DFT results

crystal  space group  functional  frequency of the lowest Γ-point optical mode (negative values denote imaginary frequencies) [1/cm]
ZrRh2Au  P4/mmm  PBEsol  127.3
Ta5Fe  P4/mmm  PET-OMat-S (machine-learned potential)  56.13